First-principles data

Compound  Symmetry  experimental value  Functional  Result
Ni3U3Sb4  I-43d  band gap = 0.27 eV (Y3Au3Sb4 type, polycrystal, thermal gap from exp(Eg/2kT) above about 230 K, resistivity and Hall effect)  HSE06 hybrid DFT  calculated energy gap 1.06 eV
MoNF  Pmma  -  r2SCAN meta-GGA  volume 11.5 Å3/atom